DFT results

When substitutional Co on the La site in A-type La$_2$O$_3$ (charge +2, spin 3, about Cs symmetry, nucleus: O with 1 Co at 1.79 Å and 3 La at 2.61 to 2.77 Å, 1.79 Å from the atom with the most spin) is calculated with HSE06 (remark: a lower, rearranged state exists), the isotropic ¹⁷O hyperfine coupling a is -11.7 MHz, the axial ¹⁷O hyperfine coupling b (A∥ = a + 2b) is 1.87 MHz, the quadrupole coupling eQVzz/h of ¹⁷O is 2.20 MHz, the field-gradient asymmetry η is 0.58, the net spin on the atom (in its Voronoi cell) is 0.451 electrons and the net s spin on the atom (in its PAW sphere) is 0.011 electrons. When a defect pair of substitutional Ta on the Zr site and H in an interstitial position in baddeleyite (ZrO$_2$) (charge -1, spin 1/2, about C1 symmetry, nucleus: O with 3 Zr at 2.15 to 2.20 Å, 1 H at 2.25 Å and 1 Ta at 2.25 Å, 2.25 Å from the atom with the most spin) is calculated with DD-PBE0 on HSE06 geometries, the isotropic ¹⁷O hyperfine coupling a is 1.97 MHz, the axial ¹⁷O hyperfine coupling b (A∥ = a + 2b) is -2.25 MHz, the quadrupole coupling eQVzz/h of ¹⁷O is 0.88 MHz and the net spin on the atom (in its Voronoi cell) is 0.021 electrons. When substitutional Ru on the Ti site in rutile TiO$_2$ (P4$_2$/mnm, No. 136) (charge +3, spin 1/2, about Cs symmetry, nucleus: O with 3 Ti at 1.88 to 1.99 Å, 5.45 Å from the atom with the most spin, mean of 4 alike) is calculated with HSE06, the isotropic ¹⁷O hyperfine coupling a is -1.57 MHz, the axial ¹⁷O hyperfine coupling b (A∥ = a + 2b) is -0.18 MHz, the quadrupole coupling eQVzz/h of ¹⁷O is 1.74 MHz, the field-gradient asymmetry η is 0.71 and the net spin on the atom (in its Voronoi cell) is 0.001 electrons. When P on Si's site next to P on Si's site in HfSiO4 (I41/amd) (charge -1, spin 1/2, about C1 symmetry, nucleus: O with 1 P at 1.74 Å and 2 Hf at 2.15 to 2.24 Å, 1.74 Å from the atom with the most spin) is calculated with r2SCAN on HSE06 geometries (remark: this charge is never the stable one; in a test radical the isotropic part was over 25% off the all-electron value), the isotropic ¹⁷O hyperfine coupling a is -77.9 MHz and the axial ¹⁷O hyperfine coupling b (A∥ = a + 2b) is -9.62 MHz.